First-principles data

Compound & System & Functional & Remark & Harmonic frequency [1/cm] & Anharmonic vibrational frequency in the Morse approximation [1/cm] & Harmonic wavenumber with deuterium substituted for hydrogen [1/cm] \\
\hline
a-SiO$_2$ surface at a coverage of 4.1 OH/nm² & band of the symmetric C-H stretch of CH3 bonded to C (mixed with the antisymmetric C-H stretch of CH3 bonded to N; one mode per cell) at the reacting site after the step O-H* + (O)2Hf(NEtMe)2* → (O)3Hf(NEtMe)* + HNEtMe (earlier: Hf(NEtMe)4 binds at O-H and loses NEtMe as HNEtMe, then the grafted group loses NEtMe as HNEtMe to another O-H), supercell cross-section 1.5 nm² & r2SCAN+rVV10 & such values missed their lab check in r2SCAN+rVV10; one small patch, and a learned potential made the glass; the product may have lower forms & 3023 & 2894 & 2173 \\